Calculated properties

Y₂SrSi₆ [I4₁/amd] / r²SCAN / density: 3.92 g/cc / E_compound − E_competing phases: 67 meV/atom / E_coh: 4.73 eV per atom / DOS at EF: 0.36 per eV per atom
CaYO₄N [Cm] / HSE06 / formation energy: -2.21 eV per atom